CdGa4Bi4Te [R3m]
functional: LDA
computed VBM–CBM gap: 0.0 eV

W2P3 [P63/mmc]
functional: HSE06+D3(BJ)
computed VBM–CBM gap: 0.0 eV

ordered AlP0.5Sb0.5 [Pmc2_1], P = 6 GPa
functional: GLLB-SC
computed VBM–CBM gap: 1.6 eV

RbCd4P2As [R-3m], +1.5% biaxial strain in the (0001) plane, other dimensions held
functional: r2SCANh
computed VBM–CBM gap: 0.6 eV

rhombohedral As2Te3, uniaxial strain ∥ [0001]: -1.5%
functional: MS0
computed VBM–CBM gap: 0.1 eV
observed: unstrained As2Te3 (amorphous): optical gap = 0.82 eV (298 K, Tauc extrapolation, optical absorption)

TbSBr [Pmmn]
functional: HSE
remark: not the ground state; doubtful
computed VBM–CBM gap: 3.7 eV

Sc2ZnSnO6 [R3], uniaxial strain ∥ [0001]: +2%
functional: evGW0@r2SCAN
computed VBM–CBM gap: 5.3 eV

ordered AlCuSTe0.5Se0.5 [Cm]
functional: DD-RSH-CAM
computed VBM–CBM gap: 1.1 eV

ordered Si0.25Ge0.75SSe [P1]
functional: HSE06+D3(BJ)
computed VBM–CBM gap: 2.8 eV

AgMgBi [F-43m], P = 3 GPa
functional: GGA-PBEsol
computed VBM–CBM gap: 0.0 eV

Ba4Te3O [Pm-3m]
functional: evGW@r2SCAN
computed VBM–CBM gap: 1.7 eV

ordered Hf0.5Zr0.5O2 [Pc], (001) in-plane biaxial strain of -0.5%
functional: HSE
computed VBM–CBM gap: 5.6 eV